Computed values

We ran r2SCAN meta-GGA on a neutral Sc vacancy in Sc4MgPd5 in P4/mmm (site 2g at 0 0 0.4, Sc-rich) and found that its formation energy is 2.18 eV.
When a neutral Rh vacancy in Rh3CaB2 in P6/mmm (Rh-rich growth conditions) is calculated with r2SCAN meta-GGA, the formation energy is 2.99 eV.
We ran r2SCAN meta-GGA on a neutral Dy vacancy in monoclinic Dy2O3 (Wyckoff position 4i (0.14, 0, 0.49), Dy-rich limit) and found that its formation energy is 13.28 eV.
We ran r²SCAN+rVV10 on a neutral Nb vacancy in Nb2Te3 in C2/m (Wyckoff position 4i (0.17, 0, 0.38), Nb-rich limit) and found that its formation energy is 1.41 eV.